Computed values

Formula  Space group  System  Method  Surface energy [J/m²]
NbW4  C2/m  (110) surface, 12.7 Å film  PET-OMat-S (machine-learned potential)  3.35